Simulation summary

Crystal; Space group; Functional; Remark; Result
ZrS2 on ZrSeS; -; HSE06 with r2SCAN's spin-orbit shift; -; "theoretical energy gap of the bottom layer 1.38 eV; theoretical energy gap of the top layer 1.98 eV"
Ni₅ZnSi₂; Cmmm; DFT (r2SCAN); -; "shear modulus G 84 GPa; elastic modulus (E) 222 GPa"
In₀.₃₁₂₅Ga₀.₆₈₇₅P/Zn₀.₇₅Cd₀.₂₅Se interface, strained to Ge (110); -; HSE06 with spin–orbit coupling; this method failed a lab check: barrier for electrons; conduction-band offset (second layer minus the first layer) -0.334 eV
cubic dysprosium dihydride (111) on a trigonal CaO₂H₂ (0001) substrate; -; r2SCAN+rVV10; this method failed a lab check: work of separation; interfacial work of separation 0.492 J m⁻²
lead metastannate/potassium tantalate interface, strained to KTaO₃ (001); -; a dielectric-dependent hybrid with spin–orbit coupling; this method failed a lab check: barrier for electrons; conduction-band offset (second layer minus the first layer) 0.0232 eV
titanium (0001) deposited on rhombohedral oxyfluoride-type yttrium oxyfluoride (0001); -; r2SCAN+rVV10 with HSE06 band edges; -; n-type SBH 1.89 eV
rock-salt thorium monophosphide (100) on a cubic gallium antimonide (100) substrate, fit 2; -; r2SCAN+rVV10; -; "minimum distance across the interface d_min 3.13 Å; interface dipole -1.26 eV"
Rb₃LuNb₂O₈; P3̄m1; G0W0 with spin-orbit coupling; -; theoretical Eg 6.82 eV
Zn₀.₅Cd₀.₅Se/Zn₀.₃₇₅Mg₀.₆₂₅Se interface, strained to InP (001); -; HSE06 with spin–orbit coupling; -; "conduction-band offset (second layer minus the first layer) 0.678 eV; valence-band offset (first layer minus the second layer) 0.480 eV; theoretical energy gap of the first layer 1.75 eV; theoretical energy gap of the second layer 2.91 eV"
rock-salt potassium fluoride (100)/trigonal magnesium bromide (0001) heterointerface; -; r2SCAN+rVV10 with HSE06 band edges; -; "valence-band offset (film minus the substrate) 0.104 eV; conduction-band offset (film minus the substrate) 3.04 eV"
gallium nitride/beryllium titanate interface; -; DFT (r2SCAN); a learned potential made the glass; "dielectric layer mass density 3.00 g/cm³; relative permittivity of the insulating film at optical frequencies 3.86"
BaEuFe₂O₅; P4/mmm; DFT (r2SCAN); -; "crystallographic density Dx 6.81 g/cm³; formation energy with respect to competing phases -11 meV per atom; cohesive energy Ec 5.51 eV atom⁻¹; N(EF) 0.76 per eV per atom"
rock-salt potassium iodide (110) on a cubic scandium oxide (110) substrate; -; r2SCAN+rVV10; -; "interfacial work of separation 0.482 J m⁻²; minimum distance across the interface d_min 2.58 Å; interface dipole 0.00338 eV"
Ta₄CN; P312; r2SCAN+rVV10; -; average volume per atom 13.4 Å³/atom
R-3c AlF3(01-12) on Fm-3m RbBr(100); -; r2SCAN+rVV10 with HSE06 band edges; -; "valence-band offset (film minus the substrate) -5.71 eV; conduction-band offset (film minus the substrate) -0.328 eV"
ErTaIr6; P4/mmm; DFT (r2SCAN); 4f moments left out; net magnetic moment μ 0.00 μB per atom
tetragonal hafnium oxide (101) on a tetragonal SrAu₂O₄ (100) substrate; -; r2SCAN+rVV10; -; "interfacial work of separation 2.03 J m⁻²; minimum distance across the interface d_min 1.96 Å; interface dipole -0.0174 eV"
Fm-3m Au(111) on R-3m B6P(0001); -; r2SCAN+rVV10 with HSE06 band edges; this method failed a lab check: a barrier's change between two metals on one substrate; "n-type SBH 1.53 eV; p-type SBH 1.67 eV"
In₀.₄₃₇₅Al₀.₅₆₂₅P₀.₆₂₅Sb₀.₃₇₅/indium phosphide interface, strained to InP (110); -; HSE06 with spin–orbit coupling; -; "valence-band offset (first layer minus the second layer) 0.437 eV; theoretical energy gap of the second layer 1.38 eV"
cubic sodium fluoride (100)/orthorhombic silver metasilicate (001) heterointerface; -; r2SCAN+rVV10 with HSE06 band edges; -; "valence-band offset (film minus the substrate) -3.14 eV; conduction-band offset (film minus the substrate) 3.68 eV"
Pm-3m RbCaF3(110) on Imma Zn2SnO4(100) [spinel (110)], fit 2; -; r2SCAN+rVV10; -; "interfacial work of separation 1.64 J m⁻²; minimum distance across the interface d_min 1.99 Å; interface dipole -1.04 eV"
I4/mcm Mo2B(001) on P63/mmc MoSe2(0001); -; r2SCAN+rVV10; -; "minimum distance across the interface d_min 2.52 Å; interface dipole 0.361 eV"
hexagonal gallium(II) sulfide (0001) on an orthorhombic LiC (112) substrate, fit 4; -; r2SCAN+rVV10; -; "interfacial work of separation 0.181 J m⁻²; minimum distance across the interface d_min 3.01 Å; interface dipole -0.206 eV"
cubic titanium nitride (100) on a monoclinic zirconia (110) substrate; -; r2SCAN+rVV10; this method failed a lab check: work of separation; interfacial work of separation 1.32 J m⁻²